DFT results

According to r2SCAN meta-GGA, CMnMo (#14) has a shear modulus of 115 GPa and a Young's modulus of 291 GPa.
At the r2SCAN+rVV10 level, As₂PdS₄ (#14) shows a density of 4.17 g/cm³, an energy above competing phases of 9 meV/atom and a cohesive energy of 3.52 eV/atom.
At the G0W0@HSE06 with spin-orbit coupling level, Ca₉O₂Sn₃ (#164) shows an inversion energy by G0W0 (negative if inverted) of 0.87 eV and a margin of the class by G0W0 of 0.87 eV.
At the r2SCAN meta-GGA level, the (100) surface of Cs2Sn2Se3 (P213) shows an ionization potential of 3.85 eV.